Computed values

* Ga4BP5 (R3m), under 3 GPa: RS-DDH theoretical bandgap energy 1.37 eV
* NiSiP2 (Ima2): WC theoretical bandgap energy 0.00 eV
* MoRuCu (I4mm): DFT-r2SCAN theoretical bandgap energy 0.00 eV
* TaCoGe (P4222): DFT-HSE06 theoretical bandgap energy 0.00 eV
* Ti4O5 (I4/m): DFT-HSE06 theoretical bandgap energy 0.00 eV
* L10 AuCu (P4/mmm): TPSS theoretical bandgap energy 0.00 eV
* RbRhS2 (R-3m): DFT-HSE06 theoretical bandgap energy 2.11 eV
* TiNi2Al (P4/mmm): BEEF-vdW theoretical bandgap energy 0.00 eV; vs experiment: TiNi2Al (Heusler, Fm-3m): band gap 0 eV (a metal, no gap)
* PbCl2F3I (Cmce), at 0.5 GPa: HSE06+D3(BJ) (remark: doubtful: this method may have relaxed the cell to another structure than the given one) theoretical bandgap energy 0.80 eV
* TiNbN2 (P4/mmm): DFT (LDA) theoretical bandgap energy 0.00 eV
* Ga4AlBAs6 (P3m1), under biaxial strain of -1% in the (11-20) plane: vdW-DF2 theoretical bandgap energy 0.00 eV
* tetragonal perovskite KNbO3: GW (G₀W₀@r²SCAN) theoretical bandgap energy 2.94 eV
* Fe2Co3Pt2Ni (I-4m2): HSE12 theoretical bandgap energy 0.00 eV
* Sr2RuAgZn6 (C2/m): DFT-r2SCAN theoretical bandgap energy 0.00 eV
* Au5Cu3 (P4/mmm): GAM (remark: doubtful: it relaxed to a cell whose proportions differ from the given one's by over 8%) theoretical bandgap energy 0.00 eV
* Eu2CN2Cl2 (C2/m): DFT-HSE06 theoretical bandgap energy 2.74 eV